## Zr2Ni3Ge (P63/mmc)
r²SCAN results
interband ε2 (0.5 eV): 82
interband ε2 (0.75 eV): 56
interband ε2 (1 eV): 50
interband ε2 (1.25 eV): 29
interband ε2 (1.5 eV): 31
interband ε2 (2 eV): 25

## Rb2NaGaO3 (C2/m)
r²SCAN results
energy above hull: 8 meV/atom
cohesive energy: 3.74 eV/atom
density: 4.25 g/cm³